Mn5NiRhPd (space group P4/mmm); DFT-r2SCAN; modulus of elasticity in shear: 49 GPa; tensile modulus: 130 GPa
CoFeS2 (space group R3m); DFT-r2SCAN; max. atomic moment: 3.13 μB; saturation magnetic polarisation Js: 0.00 T
KMnFeSe3 (space group C2221); DFT-r2SCAN; calculated band-gap energy: 0.64 eV
Ra2LuTaO6 (space group Fm-3m); DFT-HSE06; calculated lowest direct bandgap: 5.12 eV